cubic Cu (copper) (Fm-3m), (110) surface plane, d_slab = 8.8 Å by r2SCAN+rVV10 => density of states within about 0.2 eV of the Fermi level 0.274 states/eV per atom
WC-type niobium(III) nitride (P-6m2), (11-20) surface plane, d_slab = 8.9 Å by GGA-PBE => density of states within about 0.2 eV of the Fermi level 0.570 states/eV per atom